## Ga-Zn-O in the amorphous phase (Ga:Zn at. ratio 1:5), O atom (bonded to 1 Ga and 2 Zn; to 1 Ga and 3 Zn without the defect; 3.72 Å from the defect) at interstitial H (charge +1; as a hydroxyl; nearest metals Zn at 2.3 Å, Zn at 2.3 Å, Zn at 2.4 Å, Zn at 2.6 Å and Zn at 2.9 Å)
LAK on r²SCAN geometries results
remark: such values missed their lab check; a learned potential made the glass
quadrupole coupling C_Q of ¹⁷O: 4.01 MHz

## Ga-Zn-O in the amorphous phase (Ga:Zn at. ratio 2:1), O atom (bonded to 2 Ga and 1 Zn; 3.08 Å from the defect) at interstitial H (charge -1; as a hydroxyl; nearest metals Zn at 2.3 Å, Ga at 2.4 Å, Ga at 2.5 Å, Zn at 2.6 Å and Ga at 3.3 Å)
DFT (r2SCAN) results
remark: such values missed their lab check; a learned potential made the glass; it may ionize in a larger cell; metals trap two of the electrons
quadrupole coupling C_Q of ¹⁷O: 6.08 MHz
field-gradient asymmetry η: 0.15

## amorphous multicomponent oxide with In, Ga and Zn cations in a mole ratio of 1:1:4, O atom (bonded to 1 In, 1 Ga and 1 Zn; 3.11 Å from the defect) at interstitial H (charge -1; as H on metal; nearest metals Zn at 1.6 Å, Zn at 1.7 Å, Ga at 3.0 Å, Ga at 3.1 Å and Zn at 3.6 Å)
DFT (r2SCAN) results
remark: such values missed their lab check; a learned potential made the glass; usually not the lowest form at this charge
quadrupole coupling C_Q of ¹⁷O: 5.70 MHz
field-gradient asymmetry η: 0.52

## In-Zn-O in the amorphous phase (In:Zn at. ratio 1:3), O atom (bonded to 1 In and 3 Zn; to 1 In and 4 Zn without the defect; 2.77 Å from the defect) at an O vacancy holding one H (charge -1; as H on metal; the missing O was bonded to 1 In and 3 Zn; nearest metals In at 1.7 Å, Zn at 1.9 Å, Zn at 2.0 Å, Zn at 2.2 Å and Zn at 3.1 Å)
HSE06 on r²SCAN geometries results
remark: such values missed their lab check; a learned potential made the glass; it may ionize in a larger cell; metals trap two of the electrons, and in HSE06 such forms are almost never as stable as charge +1
quadrupole coupling C_Q of ¹⁷O: 2.86 MHz

## amorphous multicomponent oxide with In, Ga and Zn cations in a mole ratio of 4:1:1, O atom (bonded to 4 In; 3.40 Å from the defect) at interstitial H (charge +1; as a hydroxyl; nearest metals Ga at 2.7 Å, In at 2.7 Å, In at 2.8 Å, In at 2.9 Å and In at 3.0 Å)
LAK on r²SCAN geometries results
remark: such values missed their lab check; a learned potential made the glass; includes a lasting rearrangement of the glass
quadrupole coupling C_Q of ¹⁷O: 2.77 MHz

## amorphous multicomponent oxide with In, Ga and Zn cations in a mole ratio of 2:1:2, O atom (bonded to 1 In and 3 Zn at 1.95 to 2.23 Å), defect-free, melt-quenched sample 5
r²SCAN with semicore states results
remark: such values missed their lab check; a learned potential made the glass
quadrupole coupling C_Q of ¹⁷O: 2.90 MHz

## amorphous Ga-Zn oxide (Ga:Zn = 1:2), O atom (bonded to 2 Ga and 1 Zn; 2.86 Å from the defect) at an O vacancy (charge 0; the missing O was bonded to 1 Ga and 2 Zn; nearest metals Ga at 1.5 Å, Zn at 1.5 Å, Zn at 1.9 Å, Ga at 3.0 Å and Zn at 3.3 Å)
DFT (r2SCAN) results
remark: such values missed their lab check; a learned potential made the glass
quadrupole coupling C_Q of ¹⁷O: 4.38 MHz
field-gradient asymmetry η: 0.41

## amorphous multicomponent oxide with In, Ga and Zn cations in a mole ratio of 3:1:1, O atom (bonded to 2 In and 2 Ga at 1.89 to 2.44 Å), defect-free, melt-quenched sample 8
r²SCAN with semicore states results
remark: such values missed their lab check; a learned potential made the glass
quadrupole coupling C_Q of ¹⁷O: -3.24 MHz

## In-Zn-O in the amorphous phase (In:Zn at. ratio 1:2), O atom (bonded to 1 In and 3 Zn; 2.63 Å from the defect) at an O vacancy with one H 2.9 Å away (charge -1; as H on metal; the missing O was bonded to 4 Zn; the metals nearest to the vacant site are Zn at 1.5 Å, Zn at 1.6 Å, Zn at 1.8 Å, Zn at 2.3 Å and Zn at 3.2 Å)
LAK on r²SCAN geometries results
remark: such values missed their lab check; a learned potential made the glass; it may ionize in a larger cell; metals trap two of the electrons, and in HSE06 such forms are almost never as stable as charge +1
quadrupole coupling C_Q of ¹⁷O: -3.89 MHz

## amorphous multicomponent oxide with In, Ga and Zn cations in a mole ratio of 1:4:1, O atom (bonded to 1 Ga and 2 Zn; 3.99 Å from the defect) at interstitial H (charge +1; as a hydroxyl; nearest metals Ga at 2.3 Å, In at 2.8 Å, Ga at 3.0 Å, Zn at 3.1 Å and Ga at 3.2 Å)
HSE06 on r²SCAN geometries results
remark: such values missed their lab check; a learned potential made the glass; includes a lasting rearrangement of the glass
quadrupole coupling C_Q of ¹⁷O: 4.43 MHz

## amorphous multicomponent oxide with In, Ga and Zn cations in a mole ratio of 2:3:1, O atom (bonded to 3 Ga; 3.16 Å from the defect) at an O vacancy (charge +2; the missing O was bonded to 1 In and 2 Ga; nearest metals In at 2.0 Å, Ga at 2.3 Å, Ga at 2.5 Å, Ga at 3.5 Å and Ga at 3.7 Å)
DFT (r2SCAN) results
remark: such values missed their lab check; a learned potential made the glass; includes a lasting rearrangement of the glass
quadrupole coupling C_Q of ¹⁷O: 5.30 MHz
field-gradient asymmetry η: 0.37

## non-crystalline Ga2O3, O atom (bonded to 3 Ga; 3.20 Å from the defect) at an O vacancy holding two H (charge +2; as one H on metal and a hydroxyl; the missing O was bonded to 3 Ga; nearest metals Ga at 1.8 Å, Ga at 1.9 Å, Ga at 2.3 Å, Ga at 3.0 Å and Ga at 3.7 Å)
LAK on r²SCAN geometries results
remark: such values missed their lab check; a learned potential made the glass
quadrupole coupling C_Q of ¹⁷O: 4.35 MHz

## amorphous Ga-Zn oxide (Ga:Zn = 5:1), O atom (bonded to 3 Ga at 1.84 to 1.98 Å), defect-free, quenched sample 5
LAK on r²SCAN geometries results
remark: such values missed their lab check; a learned potential made the glass; the sign means little, as η is near 1
quadrupole coupling C_Q of ¹⁷O: 4.22 MHz

## amorphous multicomponent oxide with In, Ga and Zn cations in a mole ratio of 3:2:1, O atom (bonded to 3 In and 1 Zn at 2.01 to 2.26 Å), defect-free, melt-quenched sample 6
r²SCAN with semicore states results
remark: such values missed their lab check; a learned potential made the glass
quadrupole coupling C_Q of ¹⁷O: 2.67 MHz

## amorphous In-Ga-Zn oxide (In:Ga:Zn = 3:1:2), O atom (bonded to 2 In and 1 Ga; 3.39 Å from the defect) at an O vacancy with one H 2.0 Å away (charge -1; as H on metal; the missing O was bonded to 3 In; the metals nearest to the vacant site are In at 1.7 Å, In at 1.7 Å, In at 2.2 Å, Ga at 3.6 Å and Ga at 3.6 Å)
DFT (r2SCAN) results
remark: such values missed their lab check; a learned potential made the glass; metals trap two of the electrons, and in HSE06 such forms are almost never as stable as charge +1
quadrupole coupling C_Q of ¹⁷O: 5.70 MHz
field-gradient asymmetry η: 0.43

## In-Ga-O in the amorphous phase (In:Ga at. ratio 1:5), O atom (bonded to 3 Ga; 2.87 Å from the defect) at interstitial H (charge -1; as H on metal; nearest metals Ga at 1.6 Å, Ga at 2.3 Å, Ga at 2.4 Å, Ga at 2.8 Å and Ga at 3.0 Å)
LAK on r²SCAN geometries results
remark: such values missed their lab check; a learned potential made the glass; usually not the lowest form at this charge
quadrupole coupling C_Q of ¹⁷O: 4.83 MHz

## In-Ga-O in the amorphous phase (In:Ga at. ratio 3:1), O atom (bonded to 4 In; 3.10 Å from the defect) at an O vacancy (charge +2; the missing O was bonded to 3 In; nearest metals In at 2.2 Å, In at 2.3 Å, In at 2.4 Å, Ga at 3.6 Å and Ga at 3.8 Å)
HSE06 on r²SCAN geometries results
remark: such values missed their lab check; a learned potential made the glass; includes a lasting rearrangement of the glass
quadrupole coupling C_Q of ¹⁷O: -1.03 MHz

## amorphous In-Zn oxide (In:Zn = 2:1), O atom (bonded to 2 In and 1 Zn; 2.77 Å from the defect) at interstitial H (charge -1; as H on metal; nearest metals Zn at 2.0 Å, In at 2.0 Å, Zn at 2.0 Å, Zn at 2.3 Å and Zn at 3.1 Å)
DFT (r2SCAN) results
remark: such values missed their lab check; a learned potential made the glass; it may ionize in a larger cell; usually not the lowest form at this charge
quadrupole coupling C_Q of ¹⁷O: 4.39 MHz
field-gradient asymmetry η: 0.83

## amorphous In-Ga-Zn oxide (In:Ga:Zn = 1:1:2), O atom (bonded to 2 Ga and 1 Zn; 3.66 Å from the defect) at an O vacancy (charge 0; the missing O was bonded to 2 Ga and 1 Zn; nearest metals Zn at 1.5 Å, Ga at 1.8 Å, Ga at 2.1 Å, Zn at 3.1 Å and Zn at 3.3 Å)
HSE06 on r²SCAN geometries results
remark: such values missed their lab check; a learned potential made the glass; includes a lasting rearrangement of the glass
quadrupole coupling C_Q of ¹⁷O: 5.27 MHz

## In-Ga-O in the amorphous phase (In:Ga at. ratio 2:1), O atom (bonded to 3 In and 1 Ga; 2.78 Å from the defect) at an O vacancy with one H 4.4 Å away (charge +1; as H on metal; the missing O was bonded to 1 In and 2 Ga; the metals nearest to the vacant site are Ga at 2.1 Å, Ga at 2.5 Å, In at 2.7 Å, In at 3.1 Å and Ga at 3.2 Å)
HSE06 on r²SCAN geometries results
remark: such values missed their lab check; a learned potential made the glass
quadrupole coupling C_Q of ¹⁷O: 2.68 MHz

## In-Ga-O in the amorphous phase (In:Ga at. ratio 1:1), O atom (bonded to 1 In and 2 Ga; 2.38 Å from the defect) at interstitial H (charge -1; as H on metal; nearest metals Ga at 1.8 Å, In at 1.9 Å, In at 3.0 Å, In at 3.6 Å and In at 3.7 Å)
DFT (r2SCAN) results
remark: such values missed their lab check; a learned potential made the glass; usually not the lowest form at this charge; includes a lasting rearrangement of the glass
quadrupole coupling C_Q of ¹⁷O: 6.54 MHz
field-gradient asymmetry η: 0.31

## In-Ga-O in the amorphous phase (In:Ga at. ratio 1:2), O atom (bonded to 2 In and 1 Ga; 3.43 Å from the defect) at interstitial H (charge -1; as a hydroxyl; nearest metals Ga at 2.3 Å, Ga at 2.4 Å, Ga at 2.6 Å, Ga at 3.0 Å and In at 3.3 Å)
LAK on r²SCAN geometries results
remark: such values missed their lab check; a learned potential made the glass; metals trap two of the electrons, and in HSE06 such forms are almost never as stable as charge +1
quadrupole coupling C_Q of ¹⁷O: 4.41 MHz

## amorphous InGaZnO4 of low density (5.24 g/cm³), O atom (bonded to 1 In, 1 Ga and 2 Zn; 2.69 Å from the defect) at an O vacancy with one H 3.9 Å away (charge -1; as H on metal; the missing O was bonded to 2 In and 1 Ga; the metals nearest to the vacant site are In at 1.6 Å, In at 2.0 Å, In at 2.9 Å, In at 3.5 Å and Ga at 3.5 Å)
LAK on r²SCAN geometries results
remark: such values missed their lab check; a learned potential made the glass; metals trap two of the electrons, and in HSE06 such forms are almost never as stable as charge +1
quadrupole coupling C_Q of ¹⁷O: -1.59 MHz

## amorphous In-Ga-Zn oxide (In:Ga:Zn = 2:1:3), O atom (bonded to 1 In, 1 Ga and 2 Zn; 3.08 Å from the defect) at an O vacancy (charge +2; the missing O was bonded to 2 In and 1 Zn; nearest metals Zn at 2.3 Å, In at 2.3 Å, In at 2.8 Å, In at 3.1 Å and In at 3.2 Å)
HSE06 on r²SCAN geometries results
remark: such values missed their lab check; a learned potential made the glass
quadrupole coupling C_Q of ¹⁷O: 2.55 MHz

## amorphous multicomponent oxide with In, Ga and Zn cations in a mole ratio of 10:1:1, O atom (bonded to 3 In; 2.96 Å from the defect) at interstitial H (charge +1; as a hydroxyl; nearest metals In at 2.7 Å, In at 2.7 Å, In at 2.7 Å, In at 3.2 Å and In at 3.2 Å)
HSE06 on r²SCAN geometries results
remark: such values missed their lab check; a learned potential made the glass; the structure isn't a minimum in HSE06
quadrupole coupling C_Q of ¹⁷O: -2.10 MHz

## non-crystalline In2O3, O atom (bonded to 4 In at 2.06 to 2.39 Å), defect-free, melt-quenched sample 6
r²SCAN with semicore states results
remark: such values missed their lab check; a learned potential made the glass
quadrupole coupling C_Q of ¹⁷O: -1.63 MHz

## amorphous multicomponent oxide with In, Ga and Zn cations in a mole ratio of 1:3:2, O atom (bonded to 2 Ga and 1 Zn at 1.82 to 1.95 Å), defect-free, melt-quenched sample 8
LAK on r²SCAN geometries results
remark: such values missed their lab check; a learned potential made the glass
quadrupole coupling C_Q of ¹⁷O: 4.17 MHz

## amorphous In-Zn oxide (In:Zn = 5:1), O atom (bonded to 3 In and 1 Zn; 2.96 Å from the defect) at an O vacancy holding one H (charge -1; as H on metal; the missing O was bonded to 3 In; nearest metals In at 1.7 Å, In at 1.9 Å, In at 2.3 Å, Zn at 3.0 Å and In at 3.8 Å)
HSE06 on r²SCAN geometries results
remark: such values missed their lab check; a learned potential made the glass; it may ionize in a larger cell; metals trap two of the electrons, and in HSE06 such forms are almost never as stable as charge +1
quadrupole coupling C_Q of ¹⁷O: 1.75 MHz

## amorphous multicomponent oxide with In, Ga and Zn cations in a mole ratio of 2:1:1, O atom (bonded to 1 In, 1 Ga and 1 Zn; to 2 In, 1 Ga and 1 Zn without the defect; 3.31 Å from the defect) at an O vacancy (charge 0; the missing O was bonded to 2 In, 1 Ga and 1 Zn; nearest metals Ga at 2.2 Å, Zn at 2.2 Å, In at 2.3 Å, In at 2.6 Å and In at 3.0 Å)
DFT (r2SCAN) results
remark: such values missed their lab check; a learned potential made the glass; includes a lasting rearrangement of the glass
quadrupole coupling C_Q of ¹⁷O: 5.41 MHz
field-gradient asymmetry η: 0.25

## In-Zn-O in the amorphous phase (In:Zn at. ratio 1:1), O atom (bonded to 3 In and 1 Zn; 2.86 Å from the defect) at interstitial H (charge +1; as a hydroxyl; nearest metals Zn at 2.3 Å, Zn at 2.3 Å, Zn at 2.6 Å, Zn at 2.9 Å and In at 3.0 Å)
HSE06 on r²SCAN geometries results
remark: such values missed their lab check; a learned potential made the glass
quadrupole coupling C_Q of ¹⁷O: 2.25 MHz

## amorphous multicomponent oxide with In, Ga and Zn cations in a mole ratio of 5:1:6, O atom (bonded to 4 In at 2.02 to 2.58 Å), defect-free, melt-quenched sample 6
LAK on r²SCAN geometries results
remark: such values missed their lab check; a learned potential made the glass
quadrupole coupling C_Q of ¹⁷O: 3.21 MHz

## Ga-Zn-O in the amorphous phase (Ga:Zn at. ratio 1:1), O atom (bonded to 1 Ga and 2 Zn; 3.92 Å from the defect) at interstitial H (charge -1; as a hydroxyl; nearest metals Zn at 2.2 Å, Zn at 2.3 Å, Zn at 2.4 Å, Zn at 2.5 Å and Zn at 2.8 Å)
HSE06 on r²SCAN geometries results
remark: such values missed their lab check; a learned potential made the glass; metals trap two of the electrons; includes a lasting rearrangement of the glass
quadrupole coupling C_Q of ¹⁷O: 3.31 MHz